With r2SCAN meta-GGA, we obtain for Y8CP3S4 (R-3m) an average Bader volume per Y atom of 14.9 Å^3, an average Bader volume per C atom of 22.7 Å^3, an average Bader volume per P atom of 29.2 Å^3 and an average Bader volume per S atom of 28.0 Å^3.
Calculations on orthorhombic Sc3Mg13 intermetallic (Amm2) with r2SCAN meta-GGA yield an average Bader volume per Sc atom of 18.6 Å^3 and an average Bader volume per Mg atom of 22.0 Å^3.
With r²SCAN+rVV10, we obtain for trigonal Li2Pb2NpO6 (lithium lead neptunium oxide) (P-3) an average Bader volume per Li atom of 3.1 Å^3, an average Bader volume per Pb atom of 28.2 Å^3, an average Bader volume per Np atom of 13.9 Å^3 and an average Bader volume per O atom of 15.7 Å^3.
With r2SCAN meta-GGA, we obtain for orthorhombic ZrCo2Sn2 intermetallic (Pmmn) an average Bader volume per Zr atom of 14.3 Å^3, an average Bader volume per Co atom of 15.3 Å^3 and an average Bader volume per Sn atom of 21.7 Å^3.